Computed values

Crystal	Space group	Theory	Remark	Result	measured
Ga2SSe2	No. 109	DFT (r2SCAN)	-	lattice constant a 7.006 Å; lattice constant c 11.27 Å; density 3.957 g/cm³; mean distance from Ga to its 4 nearest neighbours 2.398 Å	-
KScCdF6	No. 149	DFT (LDA)	doubtful	hole mass (harmonic mean over directions) 6.156 m_e	-
lithium iodide	No. 164	HSE06+D3	-	lattice constant a 4.609 Å; lattice constant c 7.073 Å; density 3.416 g/cm³; mean distance to the nearest neighbour 2.735 Å; shortest distance from I to its first shell of neighbours 2.735 Å; longest distance from I to its first shell of neighbours 2.815 Å	LiI (NaCl structure, Fm-3m): density = 4.061 g/cm³ (298 K, X-ray density, X-ray diffraction)
Zr2N	No. 58	rev-vdW-DF2	-	energy of formation -1.43 eV per atom	-